Calculated properties

1. CsNaIn₂O₂ in Cm: HSE06 hybrid DFT energy of formation -1.0 eV per atom
2. CrN₂ in P6̄m2: DFT (PBEsol) energy of formation -0.5 eV per atom
3. ZrSnS3Se in C2/m: DFT (PBEsol) energy of formation -0.9 eV per atom
4. Sc₃Sb₂ in R3̄m: OFR2 energy of formation -0.7 eV per atom
5. In4N2PSb in P3m1: SCAN (remark: doubtful: it includes the strain energy of another functional's geometry) energy of formation 0.1 eV per atom
6. RbLi2AsBr6 in R-3: DFT (PBEsol) energy of formation -1.3 eV per atom
7. SrCaAuZn in Amm2: r2SCAN meta-GGA energy of formation -0.5 eV per atom
8. TaAg₂In in P2/m: DFT-LDA (remark: doubtful: it includes the strain energy of another functional's geometry) energy of formation 0.2 eV per atom